V2MoPd (P4/mmm) was studied in GGA-PBEsol, where its bulk modulus equals 219 GPa.

Within PET-OMat-S (machine-learned potential), TaMo6 (No. 166) is found to have a bulk modulus of 242 GPa.

MgHgS2 (P3m1) was studied in SevenNet-0 (machine-learned potential), where its bulk modulus equals 50 GPa.

LiYTe2 (P-3m1) was studied in MACE-MPA-0 (machine-learned potential), where its bulk modulus equals 25 GPa.

TaCu5 (No. 123) was studied in GGA-PBEsol, where its bulk modulus equals 174 GPa.

Sc3S (No. 63) was studied in GGA-PBEsol, where its bulk modulus equals 78 GPa.

Hf2RuN3 (Immm) was studied in GGA-PBEsol, where its bulk modulus equals 290 GPa.

MgAuCu2 (No. 119) was studied in GGA-PBEsol, where its bulk modulus equals 123 GPa.

Ti2MoNi (P4/mmm) was studied in HSE, where its bulk modulus equals 172 GPa.

Within GGA-PBEsol, MgCd3Se2Te2 (No. 35) is found to have a bulk modulus of 44 GPa.

Within GGA-PBEsol, Ag3Al5 (No. 99) is found to have a bulk modulus of 100 GPa.

BaSrAuBi (No. 216) was studied in LDA, where its bulk modulus equals 42 GPa.

ordered PtSe0.75S1.25 (No. 156) was studied in rVV10, where its bulk modulus equals 53 GPa.

Within GGA-PBEsol, Na2SiSO6 (No. 146) is found to have a bulk modulus of 114 GPa.

In2Ga2AlP5 (Imm2) was studied in PET-OMat-S (machine-learned potential), where its bulk modulus equals 70 GPa.

Si2SO3 (No. 5) was studied in PET-OMAD-S (machine-learned potential), where its bulk modulus equals 27 GPa.

CoNiCu2 (No. 119) was studied in EAM (force field), where its bulk modulus equals 146 GPa.

Within HISS, ZnCdGa4O8 (No. 12) is found to have a bulk modulus of 212 GPa.

Within GGA-PBEsol, Ba2CaB2Se4O2 (P-1) is found to have a bulk modulus of 33 GPa.

TaMo2Si6 (No. 21) was studied in MACE-MPA-0 (machine-learned potential), where its bulk modulus equals 265 GPa.

Within PET-OMat-S (machine-learned potential), Ba4ZrSnO8 (No. 65) is found to have a bulk modulus of 100 GPa.

Within GGA-PBEsol, Cd3Mg5S6Se2 (No. 156) is found to have a bulk modulus of 56 GPa.

YAsO3 (R3m) was studied in GGA-PBEsol, where its bulk modulus equals 73 GPa.

Within SevenNet-l3i5 (machine-learned potential), TaIrRhNi (No. 47) is found to have a bulk modulus of 259 GPa.